* bare Mo(110) vs. amorphous Si3N4, NH2 and NH densities 4.3 and 4.3 nm⁻², initial uptake of MoCl5 after the inhibitor trimethylamine (100 Pa; a layer with a one-molecule gap in each cell wherever it stays), at 10 Pa precursor: transition-state theory on r2SCAN+rVV10 (no better than guessing on published processes) (remark: this method missed its lab check on sticking probabilities; first steps on ideal surfaces, not a film's selectivity; one patch of a glass that a learned potential made; the slab has a lower form; this approach missed its lab check on selectivity; uptake on Mo(110) may be too high; uptake on Si3N4 may be too high) log10[uptake rate on Mo(110) / uptake rate on Si3N4] at 250 °C 0.0, log10[uptake rate on Mo(110) / uptake rate on Si3N4] at 400 °C 0.1, log10[uptake rate on Mo(110) / uptake rate on Si3N4] at 550 °C 0.5